{"compound": "FeNi3Al4 intermetallic", "space_group": "P4/mmm", "method": "EAM (force field)", "remark": "without LO-TO splitting", "highest Γ-point phonon frequency [cm-1]": 282}
{"compound": "InBiTe2", "space_group": "R-3m", "method": "r²SCAN", "frequency of the lowest Γ-point optical mode (negative values denote imaginary frequencies) [cm-1]": 37.00}